{"compound": "OsTiMgLiO6", "space_group": "R3", "method": "r2SCAN+U", "ΔEf [eV atom⁻¹]": -2.38}
{"compound": "BaTbAgTe3", "space_group": "Cmcm", "method": "HSE06", "remark": "4f levels left out", "calculated minimum direct energy gap [eV]": 1.63}
{"compound": "barium hexafluoropalladate(IV)", "space_group": "R-3m", "method": "r2SCAN+rVV10", "elastic shear modulus [GPa]": 27, "Young modulus [GPa]": 72}
{"compound": "barium nickel ruthenium oxide (Ba2NiRuO6)", "space_group": "C2/m", "method": "r2SCAN+U", "maximum local moment m_max [μ_B]": 1.71, "magnetization [T]": 0.00, "energy of the lowest non-ferromagnetic order relative to the ferromagnetic state [meV per magnetic atom]": -7}